r²SCAN+SOC run on tetragonal Ca2O6Os [No. 136] finished: valence-band spin-splitting energy = 0.00 meV, α (VB spin splitting) = 0.00 eV Å, spin-orbit-induced spin splitting in the conduction band = 0.00 meV, spin-splitting coefficient αCB = 0.00 eV Å
r²SCAN run on orthorhombic GaRh5Ta2 [No. 55] finished: ε1 at 633 nm = 20, ε″(633 nm) = 27
r²SCAN run on tetragonal Hf2MnPd [No. 123] finished: mean Bader atomic volume of hafnium = 14.3 Å^3, mean Bader atomic volume of manganese = 17.2 Å^3, mean Bader atomic volume of palladium = 21.2 Å^3
r²SCAN run on monoclinic AtLi2Na3O6 [No. 12] finished: minimum At–O interatomic distance = 2.00 Å, minimum Li–O interatomic distance = 2.19 Å, minimum Na–O interatomic distance = 2.32 Å
r²SCAN run on Ru2GaB2 [I4/mmm] finished: unsigned quadrupole coupling constant (QCC) of Ga = 1.17 MHz, highest nuclear quadrupole resonance frequency of gallium = 0.583 MHz, Vzz at the B nucleus = -1.15 ×10²¹ V/m², asymmetry parameter of the electric field gradient at B = 0.00, unsigned quadrupole coupling constant (QCC) of B = 1.13 MHz, highest nuclear quadrupole resonance frequency of boron = 0.563 MHz
r²SCAN+rVV10 run on tetragonal La4Sb2SnTe [No. 119] finished: plasma energy = 1.46 eV, vF,rms = 4.19 ×10⁵ m/s, ρ·λ = 101 ×10⁻¹⁶ Ω m², minimum plasma frequency = 1.45 eV, maximum Drude plasma frequency = 1.47 eV, product of bulk resistivity and mean free path (ρ0λ) along the optimal axis = 96.0 ×10⁻¹⁶ Ω m²
r²SCAN run on orthorhombic Ge4Sr3Zn4 [No. 71] finished: shear modulus of elasticity = 41.7 GPa, elastic modulus = 101 GPa, Poisson's ratio (μ) = 0.21, mass density = 5.50 g/cc, hydrostatic bulk modulus = 55.6 GPa, universal elastic anisotropy (AU) = 0.24
r²SCAN+SOC run on rhombohedral CaCl8Ga2Hg [No. 148] finished: r2SCAN gap with SOC = 2.91 eV